DFT results

r2SCAN+rVV10 run on CuAlO2 (space group P4/mmm) finished: mean Fermi velocity = 1.783 10⁵ m/s
DFT (PBE) run on ZrS₂ (space group P4₂/nmc) finished: volume = 20.8 Å³ per atom
PBE+D3(BJ) run on Ta₂WReS₈ (space group Pmm2), biaxial ε_∥ = +2%, (010) plane finished: lattice constant a = 3.270 Å, lattice constant b = 11.95 Å, lattice constant c = 5.671 Å, density = 7.405 g/cm³, mean distance to the nearest neighbour = 2.424 Å, shortest distance from Ta to its first shell of neighbours = 2.452 Å
r2SCAN meta-GGA run on t-ZrO₂, shear strain of +4.5% between the [001] and [100] directions finished: computed band gap = 4.57 eV [measured: unstrained ZrO2 (tetragonal, P42/nmc): band gap 5.8 eV]
DFT (PBE) run on HfZrTi₂O₈ (space group P2) finished: volume = 13.1 Å³ per atom
HSE03 run on GeSi3 (space group R3m) finished: computed band gap = 0.98 eV
PET-OMat-S (machine-learned potential) run on Cd₂TeSe (space group P4̄m2), (110) plane strained biaxially by -3.6%, remaining dimensions unchanged finished: energy relative to the unstrained cell = 24.45 meV/atom, mean in-plane stress, positive in tension = -3.555 GPa
r2SCAN meta-GGA run on Pt₂Ni₂GeSi₃ (space group Pm) finished: density of states within about 0.2 eV of the Fermi level = 0.222 states/eV per atom